When Li4MgHg [P21/m] is calculated with r2SCAN, the energy of formation is -0.20 eV/atom.